Computed values

compound  case  theory  remark  result
amorphous carbon-doped silicon oxide (SiCOH) with a methyl/Si molar ratio of one third (represented by Si30C10O55H30)  reaction Si-CH3 + HBr → Si-Br + CH4 of one molecule with one Si-CH3 bond, a single typical 1.83 Å bond between the attacked Si (bound to 3 O, 1 C) and the leaving C (bound to 3 H, 1 Si, angles to the bond 109°, 111°, 112°)  PBE0-D3(BJ) on r2SCAN+rVV10 geometries  barely checked against measurements; the glass is a bond-switching model; probably about 0.2 eV too low, to judge by coupled cluster on molecules  relative TS energy ΔETS (w.r.t. the gas-phase reactant and guest-free glass) 1.79 eV; energy barrier relative to the most stable pre-reaction complex at the bond 2.01 eV
polar orthorhombic (Pca21) Hf0.5Zr0.5O2 with La on 3.12% of the cation sites and P on 3.12% of the cation sites  stress-free, one quasi-random Hf15Zr15LaPO64 cell  r2SCAN  not checked against measurements  a-axis lattice constant 5.291 Å; lattice constant b 5.066 Å; lattice parameter c 5.116 Å